formula, symmetry, system, theory, remark, formation energy E_f [eV]
ScCu2Al, Fm-3m, "neutral copper antisite on the aluminum site, 32-atom cell, from the pure elements", HSE, doubtful: it includes the strain energy of another functional's geometry, 1.44
YZnGa2, P4/mmm, "neutral Y interstitial, 32-atom cell, from the pure elements", DFT-LDA, doubtful: it includes the strain energy of another functional's geometry, -1.39
Pb3SSe2, P-1, "neutral lead-site vacancy (site 1 of 4), 24-atom cell, from the pure elements", r²SCAN, -, 2.54
Cd2Zn4S5Se, Cm, "neutral selenium self-interstitial, 36-atom cell, from the pure elements", r²SCAN, -, 1.90
Ti5Ga3, C2/c, "neutral Ga vacancy (next to 2 Ga and 8 Ti), 32-atom cell, Ga-rich", GGA-PBEsol, doubtful: it relaxed to a cell whose proportions differ from the given one's by over 8%, 2.90
K3ZrTa2O9, P-3m1, "neutral potassium-site vacancy (site 1 of 2), 45-atom cell, from the pure elements", SOGGA11, doubtful: it includes the strain energy of another functional's geometry, 2.98
Li6CuB4O10, P1, "neutral lithium-site vacancy (site 2 of 6), 42-atom cell, from the pure elements", AM05, doubtful: it includes the strain energy of another functional's geometry, 2.56
HfTi4Se5Te5, P3m1, "neutral selenium-site vacancy (site 1 of 5), 45-atom cell, from the pure elements", rev-vdW-DF2, -, 2.71
Ca6ZnAl, C2/m, "neutral calcium-site vacancy (12-fold site), 32-atom cell, from the pure elements", WC, doubtful: it includes the strain energy of another functional's geometry, 1.62
Y2PtSi3, Fmmm, "neutral platinum-site vacancy, 24-atom cell, from the pure elements", GGA-PBEsol, -, 3.02
Sn2Sb2Te5, Cm, "neutral antimony-site vacancy (site 2 of 2), 36-atom cell, from the pure elements", PET-OMat-S (machine-learned potential), -, 0.85
Ba3Ge2Te6, I4/mmm, "neutral tellurium-site vacancy (6-fold site), 33-atom cell, from the pure elements", r²SCAN, -, 0.43
PbCdSnS3, P3m1, "neutral cadmium antisite on the tin site, 24-atom cell, from the pure elements", GGA-PBEsol, -, -0.12
dizirconium carbide, P-3m1, "neutral zirconium self-interstitial, 27-atom cell, C-rich", r²SCAN+SOC, -, 6.21
Sc8GeAs5, I-4, "neutral scandium-site vacancy (site 2 of 2), 28-atom cell, from the pure elements", optB88-vdW, doubtful: it includes the strain energy of another functional's geometry, 1.43
Hf2Zr5C3N4, Cm, "neutral carbon antisite on the nitrogen site (site 3 of 4), 42-atom cell, from the pure elements", GGA-PBEsol, -, 1.73